First-principles data

At the HSE06 on r²SCAN geometries level, an O atom (bonded to 2 In, 1 Ga and 1 Zn at 1.80 to 2.37 Å) in glassy InGaZnO4 (no defects, quench #7) (remark: such values missed their lab check; a learned potential made the glass; the sign means little, as η is near 1) shows a ¹⁷O C_Q of -3.60 MHz.